{"formula": "otherwise clean Ge(001)-2×1, strained by −3.0% in its plane", "case": "reaction Cl* + H* → HCl(g) (recombinative desorption) at the two atoms of one dimer (Ge-Cl and Ge-H), 2.41 nm² cell", "xc": "rev-vdW-DF2//r²SCAN+rVV10", "remark": "r2SCAN+rVV10 missed its lab check on barriers", "activation barrier [eV]": 1.40, "reverse barrier (from the adsorbed products) [eV]": 0.10, "overall barrier (largest rise from any state to a later one, desorption included) [eV]": 1.55}
{"formula": "amorphous 1:2:1 indium-gallium-zinc oxide", "case": "Zn atom (neighbours O at 1.86, 1.87 and 1.94 Å; nearest metal Zn at 2.78 Å; 2.64 Å from the defect) at interstitial H (charge 0; as H on metal; nearest metals Zn at 1.7 Å, Zn at 2.6 Å, Ga at 2.9 Å, Ga at 3.2 Å and Zn at 3.3 Å)", "xc": "LAK on r²SCAN geometries", "remark": "a learned potential made the glass; the structure isn't a minimum in HSE06; this form is never the stable one in HSE06", "net s spin on the atom (in its PAW sphere) [electrons]": -0.005, "net p spin on the atom (in its PAW sphere) [electrons]": -0.004, "net d spin on the atom (in its PAW sphere) [electrons]": 0.003}
{"formula": "a single Cu adatom on Ru(10-10)", "xc": "DFT (PBEsol)", "remark": "the same calculation in r2SCAN+rVV10 missed its lab check on metal adatoms", "adsorption energy from the free atom (negative if bound) [eV]": -3.969}
{"formula": "electron-induced dipolar dissociation of gaseous IrO4 into O⁻ and IrO3⁺", "xc": "B2GP-PLYP-D3(BJ)//ωB97X-D3(BJ)", "remark": "not checked against measurements", "thermochemical threshold energy at 0 K [eV]": 11.67}
{"formula": "amorphous Si3N4 surface with 4.3 NH2 nm⁻² and 4.3 NH nm⁻²", "case": "reaction N-H* + HfCl4 → N-HfCl3* + HCl at a full inhibitor layer of trichloro(propyl)silane (bound by Si(nPr)Cl3 + H* → SiC3H7Cl2* + HCl; 2.6 per nm²), less one molecule per cell,, 1.16 nm² cell, gas at 10 Pa", "xc": "transition-state theory on rev-vdW-DF2//r²SCAN+rVV10", "remark": "not checked against measurements; an unconfirmed saddle; its edge-sharing tetrahedra may be unusually reactive; one patch of a glass that a learned potential made; the slab has a lower form; with estimated vibrations", "log10 of the net rate per site in s⁻¹, ignoring competing reactions (150 °C)": -15.5, "log10 of the net rate per site in s⁻¹, ignoring competing reactions (250 °C)": -12.9, "log10 of the net rate per site in s⁻¹, ignoring competing reactions (350 °C)": -11.1}
{"formula": "H2O2 oxidation of the Si–H bond of the Si model cluster Si(SiH3)(OH)2–H in water", "case": "3 further explicit waters, etchant at 1 mol/L, multistep oxidation", "xc": "r²SCAN-D4/SMD//B3LYP-D4", "remark": "this method missed its lab check", "Gibbs energy of the reactant complex relative to the separated reactants (25 °C) [kJ/mol]": 12.0, "Gibbs energy of the intermediate relative to the separated reactants (adduct, 25 °C) [kJ/mol]": 57.7, "Gibbs energy of the second transition state relative to the separated reactants (H-O forms, Si-H breaks, O-O breaks and H transfer, 25 °C) [kJ/mol]": 61.2, "Gibbs energy of the product complex relative to the separated reactants (25 °C) [kJ/mol]": -440.0}
{"formula": "electron-induced dipolar dissociation of gaseous MoOFCl into O⁻ and MoFCl⁺", "xc": "CCSD(T)//ωB97X-D3(BJ)", "remark": "not checked against measurements; some of this molecule's thresholds have a large triples correction", "thermochemical threshold energy at 0 K [eV]": 14.17}
{"formula": "HfF4(100)", "case": "reaction Hf* + 4 F* + HCOOH(g) → Hf vacancy + HfF3(HCOO)(g) + HF(g) at a top Hf atom (originally bonded to 6 F), 1.52 nm² cell", "xc": "r²SCAN+rVV10", "remark": "this method missed its lab check on which materials etch", "overall reaction energy per atom removed [eV]": 3.83}
{"formula": "the reaction NH3* + I* → NH2* + HI* on Al/Ni-terminated NiAl(110)", "xc": "r²SCAN+rVV10//rev-vdW-DF2", "remark": "the same calculation in rev-vdW-DF2 missed its lab check", "activation barrier from the separately adsorbed reactants [eV]": 2.16}
{"formula": "amorphous 4:2:3 indium-gallium-zinc oxide", "case": "O atom (bonded to 2 In and 2 Zn; 2.66 Å from the defect) at interstitial H (charge -1; as H on metal; nearest metals In at 1.9 Å, In at 1.9 Å, Ga at 2.8 Å, Ga at 2.9 Å and In at 3.2 Å)", "xc": "DFT (r2SCAN)", "remark": "not checked against measurements; a learned potential made the glass; usually not the lowest form at this charge; without the cell's charged background, about 0.2 eV higher per unit of positive charge; with the core hole its sign may differ", "initial-state O 1s binding-energy shift (relative to its element's mean in the defect-free film) [eV]": -0.78, "initial-state O 1s binding-energy shift (relative to the same atom without the defect) [eV]": -0.25}
{"formula": "cyclo[CH(SiH3)CHCHCHCH] adsorbed on Si-terminated tetragonal MoSi2(112)", "xc": "rev-vdW-DF2", "shortest bond from adsorbate C to surface Si [Å]": 2.00, "longest Si-H bond length within the adsorbate [Å]": 1.50, "Si-C bond length within the adsorbate [Å]": 1.89, "longest C-C bond length within the adsorbate [Å]": 1.56}
{"formula": "the gas-phase dissociative electron attachment e⁻ + CoF → Co⁻ + F", "xc": "B2GP-PLYP-D3(BJ)//ωB97X-D3(BJ)", "remark": "not checked against measurements; a ground state's spin is unsure", "thermochemical threshold energy at 0 K [eV]": 3.40}
{"formula": "polar o-Hf0.5Zr0.5O2 with 12.5% of the cations replaced by Sc and 3.12% of the O sites left vacant as compensation", "case": "(001) film at +2% biaxial strain, one quasi-random Hf14Zr14Sc4O62 cell, single domain, axis 1 the long one and 3 along the polarization as counted from fluorite", "xc": "DFT (r2SCAN)", "remark": "not checked against measurements; the polar phase is strongly distorted", "elastic constant C11 [GPa]": 218, "elastic constant C22 [GPa]": 341, "elastic constant C33 [GPa]": 358, "elastic constant C23 [GPa]": 103, "elastic constant C13 [GPa]": 63, "elastic constant C12 [GPa]": 58}
{"formula": "low-density a-InGaZnO4 (ρ = 5.24 g/cm³)", "case": "O atom (bonded to 1 In and 2 Ga; 2.43 Å from the defect) at an O vacancy holding one H (charge -1; as H on metal; the missing O was bonded to 2 In, 1 Ga and 1 Zn; nearest metals Zn at 1.8 Å, Ga at 1.9 Å, In at 2.0 Å, In at 2.6 Å and In at 3.8 Å)", "xc": "DFT (r2SCAN)", "remark": "not checked against measurements; a learned potential made the glass; it may ionize in a larger cell; metals trap two of the electrons, and in HSE06 such forms are almost never as stable as charge +1; without the cell's charged background, about 0.2 eV higher per unit of positive charge; with the core hole its sign may differ", "initial-state O 1s binding-energy shift (relative to its element's mean in the defect-free film) [eV]": 0.41, "initial-state O 1s binding-energy shift (relative to the same atom without the defect) [eV]": 0.17}
{"formula": "monoclinic hafnia", "case": "yttrium at the hafnium position, net spin 2 μB at charge +1 and 1 μB at charge 0", "xc": "hybrid DFT (HSE06)", "remark": "the same atoms are lower as another defect; such values missed their lab check", "effective phonon energy (charge +1, along the +1/0 configuration coordinate) [meV]": 22, "relaxation energy (charge 0, from the geometry of charge +1) [eV]": 1.25, "Huang Rhys factor (charge 0, from the geometry of charge +1)": 44, "effective phonon energy (charge 0, along the +1/0 configuration coordinate) [meV]": 24, "emission width at 0 K (electron capture at charge +1) [eV]": 0.46}
{"formula": "Sc adatom on the Al-terminated C15 Al2Sc(111) surface", "case": "ideal cut, lowest-energy termination", "xc": "DFT (PBEsol)", "remark": "the same calculation in r2SCAN missed its lab check on pure metals' adatoms", "migration barrier [eV]": 1.89, "activation energy of diffusion, formation plus migration (stoichiometric crystal at 300 °C) [eV]": 2.26}
{"formula": "charge-compensated Sb-doped tetragonal ZrO2 (P42/nmc) with Sb on 6.25% of cation sites and vacancies on 1.56% of O sites", "case": "stress-free, one quasi-random Zr30Sb2O63 cell", "xc": "r²SCAN+rVV10", "remark": "the tetragonal cell is distorted, and is tetragonal only on average", "mean Born effective charge of Sb [e]": 4.29, "mean Born effective charge of Zr [e]": 5.44, "mean Born effective charge of O [e]": -2.73}
{"formula": "gas-phase ion-pair formation e⁻ + RhCp(CO)(PF3) → RhCp(PF3)⁻ + CO⁺ + e⁻", "xc": "r²SCAN-D4//ωB97X-D3(BJ)", "remark": "not checked against measurements", "thermochemical threshold energy at 0 K [eV]": 14.69}
{"formula": "amorphous Ga2O3", "case": "O atom (bonded to 3 Ga; 2.75 Å from the defect) at an O vacancy (charge +2; the missing O was bonded to 3 Ga; nearest metals Ga at 2.1 Å, Ga at 2.1 Å, Ga at 2.3 Å, Ga at 2.7 Å and Ga at 3.1 Å)", "xc": "DFT (r2SCAN)", "remark": "not checked against measurements; a learned potential made the glass; without the cell's charged background, about 0.2 eV higher per unit of positive charge; with the core hole its sign may differ", "initial-state O 1s binding-energy shift (relative to its element's mean in the defect-free film) [eV]": 0.20, "initial-state O 1s binding-energy shift (relative to the same atom without the defect) [eV]": 0.48}
{"formula": "copper dialuminide (CuAl2)", "sg": "No. 140", "case": "freestanding [100]-oriented nanowire, 1 nm in diameter,, 33 atoms per repeat, as Al22Cu11", "xc": "RPBE on rescaled r²SCAN geometries", "remark": "this method missed its lab check on elements' work functions; partly reconstructed from the ideal cut", "work function [eV]": 4.31}
{"formula": "NaPd3Si2", "sg": "Imm2", "case": "r2SCAN structure, axes c < a < b", "xc": "r²SCAN+SOC + Boltzmann transport with a constant mean free path", "remark": "the same calculation in r2SCAN missed its lab check", "apparent carrier density from the size of the mean Hall coefficient at 295 K [×10²² cm⁻³]": 1.10, "Hall mobility at 295 K per nm of mean free path [cm²/(V s)]": 1.97}
{"formula": "AlSb", "sg": "F-43m", "case": "H on Sb's site", "xc": "r²SCAN+rVV10", "remark": "may be far off, from a poor partition", "Bader charge of the H atom (defect charge +2) [e]": -0.75, "Bader charge of the H atom (defect charge 0) [e]": -0.77, "Bader charge of the H atom (defect charge -1) [e]": -0.83, "Bader charge of the H atom (defect charge -2) [e]": -0.87}
{"formula": "the gas-phase dissociation La(SiH3)Cl2 → LaCl2 + SiH3", "xc": "r²SCAN-D4//ωB97X-D3(BJ)", "remark": "not checked against measurements", "bond dissociation energy at 0 K [eV]": 2.19}
{"formula": "amorphous Al2O3 with 7.2 OH per 100 Å² of surface", "case": "bis(ethylcyclopentadienyl)ruthenium adsorbed on a full inhibitor layer of acetic acid (bound by AcOH + OH* → C2H3O2* + H2O; 5.4 per nm²), 1.11 nm² cell", "xc": "rev-vdW-DF2//r²SCAN+rVV10", "remark": "not checked against measurements; crowded by its periodic images; one patch of a glass that a learned potential made; the reference layer relaxed to a lower form; the slab has a lower form", "molecular adsorption energy (negative if bound) [eV]": -0.73}
{"formula": "gas-phase ion-pair formation e⁻ + Te(vinyl)Cl → Te(vinyl)⁺ + Cl⁻ + e⁻", "xc": "ωB97M-V//ωB97X-D3(BJ)", "remark": "not checked against measurements", "thermochemical threshold energy at 0 K [eV]": 7.26}
{"formula": "wurtzite Al0.75Sc0.25N with B on 8.33% of the cation sites", "case": "(0001) film at +1% biaxial strain, one quasi-random Al32Sc12B4N48 cell", "xc": "DFT (PBEsol)", "remark": "the same calculation in r2SCAN+rVV10 missed its lab check", "electromechanical coupling kt² [%]": 23.7}
{"formula": "gas-phase reaction GaMe2(OAc) → GaMe2 + OAc", "xc": "PBE0-D3(BJ)", "remark": "not checked against measurements", "bond dissociation enthalpy at 298 K [kJ/mol]": 466.3, "reaction entropy at 298 K and 1 bar [J/(mol K)]": 189}
{"formula": "an isolated pair of neutral B and I atoms", "case": "lowest electronic state found, relative to the separate atoms", "xc": "scalar-relativistic PBE0", "remark": "not checked against measurements", "interaction energy (1.1 Å apart) [eV]": 38.86, "interaction energy (1.2 Å apart) [eV]": 24.42, "interaction energy (1.3 Å apart) [eV]": 14.49, "interaction energy (1.4 Å apart) [eV]": 7.770, "interaction energy (1.5 Å apart) [eV]": 3.306, "interaction energy (1.6 Å apart) [eV]": 0.393}
{"formula": "α-PbO2-type TiO2 with 2 Y for Ti and 2 Cl for O in 8 formula units", "case": "lowest arrangement found, stress-free, space group P-1", "xc": "r²SCAN+rVV10", "remark": "not checked against measurements; the α-PbO2-type cell is probably only metastable; the α-PbO2-type cell is partly reconstructed; the α-PbO2-type cell's phonons weren't tested", "mean bond length of Ti [Å]": 1.908, "effective coordination number of Ti": 4.7, "mean bond length of Y [Å]": 2.293, "effective coordination number of Y": 5.4}
{"formula": "amorphous In-Zn oxide (In:Zn = 1:3)", "case": "Zn atom (bonded to 4 O; 3.64 Å from the defect) at an O vacancy (charge 0; the missing O was bonded to 2 In and 2 Zn; nearest metals In at 1.4 Å, Zn at 2.1 Å, In at 2.7 Å, Zn at 3.2 Å and Zn at 3.3 Å)", "xc": "HSE06 on r²SCAN geometries", "remark": "such values missed their lab check; a learned potential made the glass; includes a lasting rearrangement of the glass", "quadrupole coupling C_Q of ⁶⁷Zn [MHz]": -25.8}
{"formula": "a free-standing (110) film of 6 cation layers cut from tetragonal (P42/nmc) ZrO2", "case": "indexed on a 3.6 × 3.6 × 5.2 Å cell, with 3 H2O taken up on each face per 26 Å² cell", "xc": "PBEsol on r²SCAN+rVV10 geometries", "remark": "not checked against measurements; some molecules are loosely bound and turn easily; sensitive to the arrangement of H", "magnitude of the difference between its faces' vacuum levels [eV]": 0.00}
{"formula": "diamond cubic silicon", "sg": "No. 227", "case": "interstitial gold atom, charge 0, spin 1/2, about Td symmetry, nucleus: Si with 4 Si at 2.36 Å, 7.08 Å from the atom with the most spin, mean of 4 alike", "xc": "DD-PBE0 on HSE06 geometries", "remark": "this charge is never the stable one; probably depends on the cell's size", "net spin on the atom (in its Voronoi cell) [electrons]": 0.001}